Calculated properties

formula & case & functional & remark & activation energy from the adsorbed state [eV] & transition state energy with respect to the separated reactants [eV] & overall activation barrier including product desorption (maximum energy increase from any state to a subsequent one) [eV] \\
\hline
GaF3(01-12), fivefold site & ligand transfer F* + AlH(CH3)2 → H* + AlF(CH3)2, which hands H to a top Ga atom (originally bonded to 5 F), 2.01 nm² supercell & HSE06-D3(BJ)//r²SCAN+rVV10 & r2SCAN+rVV10 missed its lab check on barriers; a barrierless path may exist; a higher saddle may lie on the way; a lower path may exist; the saddle covers only a later part of the step; the saddle may be that of another motion & 0.16 & -2.57 & 2.29 \\